Simulation summary

r2SCAN+rVV10 predicts that SnS-type Janus monolayer SiGeS2 having Si–S atoms on the top face and Ge–S atoms on the bottom face (lowest form kept from a search in a 2×2 cell, on the polar form's lattice, space group P1) (remark: not checked against measurements; the gap closes away from the polar form, so it's sensitive to the k-mesh; only roughly relaxed, and may have returned to the polar or another known form) has an energy relative to the polar phase of -56.00 meV per 4-atom cell.
r2SCAN+rVV10 predicts that a Cl atom (bonded to Si, and to Al of the surface) of intact adsorbed SiMe3Cl on clean α-Al2O3(1-102) (coverage 0.82 per nm²) (remark: at best metastable, as a reacted form is lower) has an internuclear distance of the chlorine-silicon bond of 2.14 angstrom, a Cl–Al bond length to the surface of 2.49 angstrom and a height relative to the topmost heavy atom of the surface before adsorption of 2.0 angstrom.